{"formula": "(110) face of tungsten with a half monolayer of atomic oxygen adsorbed in threefold hollow positions (2×1 periodicity)", "case": "reaction Ru(tmm)(CO)3 → Ru(tmm)(CO)2* + CO* (Ru(tmm)(CO)3 = tricarbonyl(trimethylenemethane)ruthenium), 1.13 nm² supercell", "xc": "rev-vdW-DF2//r²SCAN+rVV10", "remark": "r2SCAN+rVV10 missed its lab check on barriers; a bond of the adsorbed molecule is much longer than in the gas; a lower path may exist; a lower, reacted state exists; the saddle may be that of another motion", "activation energy from the adsorbed state [eV]": 0.20}
{"formula": "amorphous HfO2 (6.7 OH/nm²) after the reaction O-H* + Ru(PhEt)(Et-chd) → O-Ru(PhEt)(Et-chd·H)*", "case": "H2 adsorbed, 1.19 nm² supercell", "xc": "HSE06-D3(BJ)//r²SCAN+rVV10", "remark": "not checked against measurements; one patch of a glass that a learned potential made; the precursor's own reaction is doubtful", "adsorption energy for molecular (undissociated) adsorption, negative if favorable [eV]": -0.18}
{"formula": "hydroxylated SiO2(101) in the α-cristobalite phase with 4.9 single (Q³) silanol sites per nm²", "case": "bis(ethylbenzene)molybdenum adsorbed, 1.63 nm² supercell", "xc": "HSE06-D3(BJ)//r²SCAN+rVV10", "remark": "not checked against measurements", "adsorption energy for molecular (undissociated) adsorption, negative if favorable [eV]": -1.12}
{"formula": "adsorbate-free amorphous Al2O3", "case": "reaction [C6H6N]* + Ru(tmm)(CO)3 → [C6H6N]Ru(tmm)(CO)2* + CO (Ru(tmm)(CO)3 = tricarbonyl(trimethylenemethane)ruthenium) at a full inhibitor layer of aniline (bound by aniline → C6H6N* + H*; 2.7 per nm²), less one molecule per cell,, 1.11 nm² supercell", "xc": "rev-vdW-DF2//r²SCAN+rVV10", "remark": "not checked against measurements; one patch of a glass that a learned potential made", "reaction energy from the separated reactants to the adsorbed products [eV]": 1.04, "overall energy change of reaction from isolated reactants to isolated products [eV]": 1.40}
{"formula": "bare copper(111)", "case": "H2O adsorbed on a full inhibitor layer of 1,3-dimethylimidazol-2-ylidene (bound by IMe → C5H7N2* + ½ H2; 3.4 per nm²), 1.48 nm² supercell", "xc": "optB88-vdW//r²SCAN+rVV10", "remark": "r2SCAN+rVV10 missed its lab check on layers' densities and losses", "adsorption energy for molecular (undissociated) adsorption, negative if favorable [eV]": -0.47}
{"formula": "bare Cu(110) surface relative to amorphous SiO2 with 4.1 OH nm⁻²", "case": "initial uptake of RuO4 with no inhibitor, precursor supplied at 10 Pa", "xc": "transition-state theory on r²SCAN+rVV10 (no better than guessing on published processes)", "remark": "this method missed its lab check on sticking probabilities; first steps on ideal surfaces, not a film's selectivity; one patch of a glass that a learned potential made; the limits are for a further step that takes 1 s or no time; the slab has a lower form; this approach missed its lab check on selectivity; uptake on Cu(110) may be too high", "lower limit of log10 of the uptake-rate ratio Cu(110)/SiO2 at 150 °C": 11.3, "lower limit of log10 of the uptake-rate ratio Cu(110)/SiO2 at 250 °C": 10.0, "lower limit of log10 of the uptake-rate ratio Cu(110)/SiO2 at 350 °C": 9.1, "log10(uptake rate on Cu(110) / uptake rate on SiO2) at 150 °C, upper limit": 23.4, "log10(uptake rate on Cu(110) / uptake rate on SiO2) at 250 °C, upper limit": 22.0, "log10(uptake rate on Cu(110) / uptake rate on SiO2) at 350 °C, upper limit": 21.1}
{"formula": "pristine (100) surface of TiN", "case": "tricarbonyl(trimethylenemethane)ruthenium adsorbed on a full inhibitor layer of iodoethane (bound by EtI → C2H5* + I*; 1.7 per nm²), 1.78 nm² supercell", "xc": "r²SCAN+rVV10", "remark": "not checked against measurements; its electronic state is in doubt", "adsorption energy for molecular (undissociated) adsorption, negative if favorable [eV]": -1.40}
{"formula": "bare molybdenum(110)", "case": "H2 adsorbed on a full inhibitor layer of trimethylamine (bound by NMe3 → C3H8N* + ½ H2; 3.3 per nm²), 1.54 nm² supercell", "xc": "transition-state theory on optB88-vdW//r²SCAN+rVV10", "remark": "r2SCAN+rVV10 missed its lab check on layers' densities and losses", "Arrhenius E_des for intact molecular desorption at 250 °C [eV]": 0.04, "log10 of the rate coefficient for molecular desorption in s⁻¹ at 150 °C": 12.4, "log10 of the rate coefficient for molecular desorption in s⁻¹ at 250 °C": 12.5, "log10 of the rate coefficient for molecular desorption in s⁻¹ at 350 °C": 12.6, "log10 of the rate coefficient for molecular desorption in s⁻¹ at 450 °C": 12.6}
{"formula": "bare Ru(0001)", "case": "reaction Ru(acac)2(CO)2 → Ru(acac)(CO)2* + acac* (Ru(acac)2(CO)2 = bis(acetylacetonato)dicarbonylruthenium) at a full inhibitor layer of acetic acid (bound by AcOH → C2H3O2* + ½ H2; 7.6 per nm²), less one molecule per cell,, 1.57 nm² cell, gas at 10 Pa", "xc": "transition-state theory on optB88-vdW//r²SCAN+rVV10", "remark": "not checked against measurements; a surface atom is drawn up, over an unknown barrier; from a constrained structure, not a true saddle; its electronic state is in doubt; with estimated vibrations", "decadic logarithm of the rate coefficient in s⁻¹ for reaction out of the adsorbed state at 250 °C": -40.8}
{"formula": "a-Si3N4 with 4.3 NH2/nm² and 4.3 NH/nm²", "case": "reaction N-H* + HfCl4 → N-HfCl3* + HCl at a full inhibitor layer of (3-aminopropyl)triethoxysilane (bound by APTES → SiC9H22NO3* + H*; 1.7 per nm²), cell footprint 1.16 nm², gas pressure set to 10 Pa", "xc": "transition-state theory on ωB97M-V//r²SCAN+rVV10", "remark": "not checked against measurements; its edge-sharing tetrahedra may be unusually reactive; one patch of a glass that a learned potential made; the reference layer relaxed to a lower form; the slab has a lower form; with estimated vibrations", "Arrhenius activation energy of the reaction from the adsorbed state at 250 °C [eV]": 1.42, "decadic logarithm of the rate coefficient in s⁻¹ for reaction out of the adsorbed state at 250 °C": -0.5, "log10 of the reactive sticking coefficient at 250 °C": -0.2}